{"formula": "orthorhombic ScPtGe(001) surface", "sg": "Pnma, #62", "case": "11.1 Å film", "xc": "PET-OMat-S (machine-learned potential)", "surface energy σ [J/m2]": 1.51}
{"formula": "Hg2NbF6", "sg": "P-31m", "case": "(10-10) surface, 13.0 Å film", "xc": "r²SCAN", "surface energy σ [J/m2]": 0.21}
{"formula": "tetragonal RuGeSi(001) surface", "sg": "P4/nmm, #129", "case": "21.5 Å film", "xc": "vdW-DF2", "remark": "doubtful: it includes the strain energy of another functional's geometry", "surface energy σ [J/m2]": 0.47}
{"formula": "monoclinic ZrAg5", "sg": "C2/m, #12", "xc": "r²SCAN", "DOS near EF (about ±0.2 eV) [states/eV per atom]": 0.454}
{"formula": "PdCoO2 delafossite", "xc": "LDA", "DOS near EF (about ±0.4 eV) [states/eV per atom]": 0.377}
{"formula": "monoclinic CaAgGe2(010) surface", "sg": "P2_1/m, #11", "case": "6.4 Å film", "xc": "r²SCAN", "DOS near EF (about ±0.2 eV) [states/eV per atom]": 0.289}
{"formula": "tetragonal ZnMnAsO", "sg": "P4mm, #99", "case": "neutral point defect V_O, 32-atom cell", "xc": "EV93", "cell spin magnetic moment [μ_B]": 0.001, "largest local magnetic moment (spin contribution) [μ_B]": 4.042}
{"formula": "Na2AuCoO4", "sg": "Amm2", "case": "N substituting for O (5-fold site), 1 in 16", "xc": "HISS", "remark": "not the ground state", "calculated largest eigenvalue gap in the neighborhood of the Fermi level [eV]": 3.808, "calculated ε(lowest unoccupied) − ε(highest occupied) [eV]": 3.808, "cell spin magnetic moment [μ_B]": 9, "largest local magnetic moment (spin contribution) [μ_B]": 1.885}
{"formula": "tetragonal V2Mn3Al", "sg": "P4/mmm, #123", "case": "point defect Ti_Mn (next to 6 Mn and 8 V), 1 in 12", "xc": "GGA-PBEsol", "lattice parameter a [Å]": 2.883, "c-axis length [Å]": 8.602, "average distance from the dopant site to its 14 nearest neighbors [Å]": 2.677, "ΔV_atom/V_atom [%]": 1.593}
{"formula": "Y2Ni4AlSi3", "sg": "C222", "case": "Bi substituting for Si (4-fold site), 1 in 9", "xc": "HSE", "DOS near EF (about ±0.4 eV) [states/eV per atom]": 0.408}
{"formula": "rhombohedral ZnCu4NiSe8", "sg": "R3m, #160", "xc": "r²SCAN", "cell volume per atom [Å^3/atom]": 19.2}
{"formula": "YFe4P10Se2", "sg": "P1", "case": "far pair", "xc": "GGA-PBEsol", "DOS near EF (about ±0.4 eV) [states/eV per atom]": 0.288, "defect pairing energy (negative when pairing is favourable) [eV]": 0.811}